Calculated properties

Zn₂PN₃(100) with a HfB₂(0001) overlayer | r2SCAN+rVV10 | minimum atom–atom distance between film and substrate 2.36 angstrom | interface dipole Δ 1.50 eV
Te₂O₅(001) with a ThIr₅(0001) overlayer | r2SCAN+rVV10 | minimum atom–atom distance between film and substrate 2.10 angstrom | interface dipole Δ -1.10 eV
Fm-3m Au(111) on Pnma Sr2Sn(100) | r2SCAN+rVV10 | minimum atom–atom distance between film and substrate 2.58 angstrom | interface dipole Δ 2.93 eV
Cu₂SiS₃(010) with a Ni₂Si(001) overlayer | r2SCAN+rVV10 | minimum atom–atom distance between film and substrate 2.15 angstrom | interface dipole Δ -0.44 eV
Fd-3m Si(111) on C2/c Nb2O5(111) | r2SCAN+rVV10 | minimum atom–atom distance between film and substrate 1.66 angstrom
P63/mmc PtSn(10-11) on Pnma GeSe(100) | r2SCAN+rVV10 | minimum atom–atom distance between film and substrate 2.42 angstrom | interface dipole Δ 0.50 eV
Pmmn Cu3Ge(001) on P-6m2 WN(10-12) | r2SCAN+rVV10 | minimum atom–atom distance between film and substrate 2.47 angstrom | contact potential difference Φ(Cu₃Ge) − Φ(WN) 0.32 eV
P4/mmm MnPt(110) on F-43m BN(110) | r2SCAN+rVV10 | minimum atom–atom distance between film and substrate 2.00 angstrom | interface dipole Δ -0.69 eV
P4/mbm YB4(100) on P-6m2 InSe(0001) | r2SCAN+rVV10 | minimum atom–atom distance between film and substrate 1.98 angstrom | interface dipole Δ -1.54 eV
Fm-3m HfN(100) on Fm-3m ThO2(110) | r2SCAN+rVV10 | minimum atom–atom distance between film and substrate 2.03 angstrom | interface dipole Δ 1.30 eV
As₂S₃(010) with a NiB(010) overlayer | r2SCAN+rVV10 | minimum atom–atom distance between film and substrate 2.28 angstrom | interface dipole Δ 0.13 eV
Sr₂ZnN₂(001) with a SrSn₂As₂(0001) overlayer | r2SCAN+rVV10 | minimum atom–atom distance between film and substrate 2.07 angstrom | interface dipole Δ 2.15 eV
In₂Si₂O₇(110) with a RuB₂(001) overlayer | r2SCAN+rVV10 | minimum atom–atom distance between film and substrate 2.01 angstrom | interface dipole Δ -1.65 eV
Sn₂S₃(001) with a LiZn(111) overlayer | r2SCAN+rVV10 | minimum atom–atom distance between film and substrate 2.35 angstrom | interface dipole Δ -1.89 eV
K₂S(111) with a Sb(0001) overlayer | r2SCAN+rVV10 | minimum atom–atom distance between film and substrate 3.45 angstrom | interface dipole Δ 1.35 eV
Immm V3B4(001) on P21/c Ba2Bi2O5(100) | r2SCAN+rVV10 | minimum atom–atom distance between film and substrate 1.71 angstrom | interface dipole Δ 0.48 eV